First-principles data

When N solute at the Σ9(114)[11̄0] STGB in fcc Rh (1 solute atom per 1.23 nm²) is calculated with DFT (r2SCAN) (remark: this method missed its lab check), the impurity segregation energy at the preferred site with respect to an interstitial position in bulk Rh (negative = exothermic) is -1.25 eV.